When Ca2Pt3Cu [R-3m, no. 166] is calculated with r²SCAN, the heat of formation is -0.89 eV per atom. When Cu8SiS6 [Pmn21] is calculated with r²SCAN, the effective mass of electrons is 0.30 m₀. When CrCo4Ga3 [P4/mmm, no. 123] is calculated with r²SCAN, the resistivity × MFP, worst axis is 138 ×10⁻¹⁶ Ω m². We ran r²SCAN on SrPt3P [P4mm, no. 99] and found that its average QTAIM charge of Sr is 1.43 e, its average QTAIM charge of Pt is -0.52 e and its average QTAIM charge of P is 0.12 e. We ran r²SCAN+rVV10 shifted to the HSE06 gap on KAu3Te2 [P-3m1, no. 164] and found that its long-wavelength index of refraction is 2.88, its electronic dielectric constant is 8.29, its real part of the complex refractive index at 589 nm is 3.58, its static electronic birefringence is 0.045, its birefringence at a wavelength of 589 nm is 0.451 and its direct absorption onset at α = 1 μm⁻¹ is 1.96 eV. We ran r²SCAN on YAmN2 [R-3m, no. 166] and found that its ħω_p is 2.64 eV, its RMS Fermi velocity is 2.89 ×10⁵ m/s, its product of resistivity and mean free path is 21.1 ×10⁻¹⁶ Ω m², its plasma frequency along the direction where it is lowest is 1.75 eV, its largest principal plasma frequency is 2.99 eV and its product of resistivity and electron mean free path along the most favourable axis is 16.4 ×10⁻¹⁶ Ω m². When gamma-brass Ag5Zn8 is calculated with r²SCAN (remark: metallic, and in good metals electrons carry most of the heat), the bulk-to-shear modulus ratio is 1.94, the speed of sound (longitudinal) is 4.45 km/s, the shear sound velocity is 2.46 km/s, the Debye sound velocity vD is 2.74 km/s, the θD is 328 K and the κph,min is 0.84 W/(m·K). When SrTiH5 [Pnma, no. 62] is calculated with r²SCAN, the slope of Eg versus pressure is -31.8 meV/GPa, the computed dE_g/d ln V is 1.50 eV, the computed direct band gap deformation potential ∂Eg,dir/∂ln V is 1.21 eV, the relative change in magnetic moment per unit volumetric strain, (dM/M)/(dV/V) is 1.02 and the bulk modulus (K) is 47.1 GPa.